First-principles data

S hopping between interstitial positions in wurtzite ZnO (P6₃mc, #186) (path: the lowest for long-range travel, charge 0) was studied in HSE06 (remark: not checked against measurements), where its migration energy ΔEm equals 0.86 eV. Ir migration by the vacancy mechanism in Ni2Al3 (P-3m1) (on Al's site, paired with a vacancy of Al) was studied in PBEsol on r2SCAN geometries (remark: not checked against measurements; activation energies built on it missed their lab check), where its migration barrier within the (001) plane equals 1.61 eV, its Em (3D), upper bound equals 1.95 eV and its energy of the highest solute–vacancy exchange transition state above the lowest-energy solute–vacancy pair equals 1.61 eV. Within optB86b-vdW on r2SCAN geometries, Pt migration by the vacancy mechanism in TaN (P-62m) (on Ta's site, paired with a vacancy of Ta) (remark: not checked against measurements; activation energies built on it missed their lab check) is found to have an Em along [001] of 3.57 eV, an Em (3D), upper bound of 5.32 eV and an energy of the highest solute–vacancy exchange transition state above the lowest-energy solute–vacancy pair of 3.57 eV. Within PBEsol, diffusion of the pair of substitutional Ta and a vacancy on Si sites along the (114)[1-10] symmetric tilt grain boundary in C11b MoSi2 (remark: not checked against measurements) is found to have an activation energy for migration along [221̄] of 5.25 eV. Na diffusing by the vacancy mechanism in Al (Fm3̄m, #225) (Al-site substitutional–vacancy pair, vacancy also on the Al site) was studied in optB86b-vdW on r2SCAN geometries (remark: not checked against measurements), where its 3D migration barrier equals 0.52 eV, its energy of the highest solute–vacancy exchange transition state above the lowest-energy solute–vacancy pair equals 0.20 eV and its vacancy–solute binding energy, positive for attraction equals 0.03 eV. Ag diffusing by the vacancy mechanism in Si2 Ti1 (Cmcm, #63) (replacing titanium, paired with a titanium vacancy, with a < c < b) was studied in r2SCAN (remark: not checked against measurements; an upper bound; activation energies built on it missed their lab check), where its Em along [001] equals 4.46 eV, its upper limit of the migration energy within the (010) plane equals 5.33 eV and its energy of the highest solute–vacancy exchange transition state above the lowest-energy solute–vacancy pair equals 3.27 eV. Vacancy-mediated Ni diffusion on the Ti sublattice in rock salt TiN (Fm3̄m, #225) (path: the lowest for long-range travel) was studied in r2SCAN (remark: not checked against measurements), where its migration energy ΔEm equals 2.58 eV, its migration volume (positive if pressure raises the barrier) equals 4.8 Å³, its rate of change of the diffusion barrier with equibiaxial tensile strain in the (001) plane, lowest value over orientations equals -205 meV/%, its highest slope of migration energy vs. tensile biaxial strain in the (001) plane among hop orientations equals -94 meV/%, its min. dE_m/dε over orientations (uniaxial stress ∥ [100], tensile ε > 0) equals -94 meV/% and its highest change in migration barrier per unit tensile strain over all orientations, uniaxial stress along [100] equals -2 meV/%. Within RPBE on r2SCAN geometries, Ga diffusing by the vacancy mechanism in C1 Hf1 (Fm3̄m, #225) (Hf-site substitutional–vacancy pair, vacancy also on the Hf site) (remark: not checked against measurements; a lower resting form isn't counted; a lower path may be missing; activation energies built on it missed their lab check) is found to have a 3D migration barrier of 4.29 eV and an energy of the highest solute–vacancy exchange transition state above the lowest-energy solute–vacancy pair of 2.10 eV. Within r2SCAN, Ni hopping between interstitial positions in W (Pm3̄n, #223) (remark: not checked against measurements; activation energies built on it missed their lab check) is found to have a 3D migration barrier of 0.60 eV. diffusion of the pair of substitutional Ge and a vacancy on Ru sites along the Σ3 (111)[1-10] symmetric tilt grain boundary in CsCl-type RuAl was studied in RPBE (remark: not checked against measurements; a path might leave an antisite behind), where its activation energy for migration along [11̄0] equals 2.02 eV, its activation energy for migration along [112̄] equals 2.02 eV, its lowest activation energy for migration along the boundary minus that in the bulk equals -0.25 eV and its migration barrier in the easiest direction minus the bulk's, plus the segregation energy equals -1.64 eV. Be migration by the vacancy mechanism in V2N (P-31m) (on V's site, paired with a vacancy of V) was studied in PBEsol on r2SCAN geometries (remark: not checked against measurements; a structure wasn't relaxed in its final electronic state; activation energies built on it missed their lab check), where its Em along [001] equals 2.58 eV, its Em (3D), upper bound equals 2.70 eV and its energy of the highest solute–vacancy exchange transition state above the lowest-energy solute–vacancy pair equals 1.15 eV. Within RPBE, diffusion of the pair of substitutional Si and a vacancy on Rh sites along the Σ5 (310)[001] symmetric tilt grain boundary in CsCl-type RhAl (remark: not checked against measurements) is found to have an activation energy for migration along [001] of 1.42 eV. Within PBEsol, substitutional Cl–V_Al pair diffusion along the Σ3 (111)[11̄0] symmetric tilt grain boundary in CsCl-type IrAl (remark: not checked against measurements) is found to have an activation energy for migration along [11̄0] of 1.50 eV, an activation energy for migration along [112̄] of 1.50 eV, a lowest activation energy for migration along the boundary minus that in the bulk of -0.81 eV and a migration barrier in the easiest direction minus the bulk's, plus the segregation energy of -0.73 eV. Within RPBE on r2SCAN geometries, In migration by the interstitial mechanism in Ti2CN (I41/amd) (an ordered alloy) (remark: not checked against measurements) is found to have an Em along [100] of 1.99 eV, a migration barrier within the (001) plane of 2.15 eV, a 3D migration barrier of 2.39 eV, a highest saddle-point energy along the In diffusion path relative to bulk In of 14.05 eV, an energy of the true interstitial relative to the lowest-energy configuration, in which it occupies a host site of 1.43 eV and a migration barrier for purely interstitial diffusion, without occupying a host lattice site of 0.56 eV. Within RPBE on r2SCAN geometries, Y diffusing by the vacancy mechanism in Nb1 Si2 (P6₂22, #180) (Nb-site substitutional–vacancy pair, vacancy also on the Nb site) (remark: not checked against measurements; an upper bound; activation energies built on it missed their lab check) is found to have an Em along [001] of 4.52 eV, an Em (3D), upper bound of 4.74 eV and an energy of the highest solute–vacancy exchange transition state above the lowest-energy solute–vacancy pair of 3.98 eV. Cd hopping between interstitial positions in N1 Nb2 (P3̄1m, #162) was studied in r2SCAN (remark: not checked against measurements), where its migration barrier within the (001) plane equals 1.62 eV, its Em (3D), upper bound equals 3.07 eV and its highest saddle-point energy along the Cd diffusion path relative to bulk Cd equals 8.94 eV.